Compound & Space group & System & Functional & Result & lab value \\
\hline
cubic dicalcium silicide & Fm$\bar{3}$m & - & GW (G₀W₀@PBE) & theoretical VBM–CBM gap 1.08 eV & Ca2Si (Pnma): band gap = 0.9 eV (298 K) \\
2H-LiNbS$_2$ & - & -0.5% [0001] uniaxial strain & GGA-PBEsol & theoretical VBM–CBM gap 0.65 eV & - \\
tetragonal RhNiAl$_2$ & P4/mmm & - & MACE-MPA-0 (machine-learned potential) & mean atomic volume 12.8 Å³/atom & - \\
beta-lithium antimonide & - & +0.5% [111] uniaxial strain & GGA-PBEsol & lowest optical phonon frequency at Γ (imaginary shown as negative) 174.0 cm⁻¹ & - \\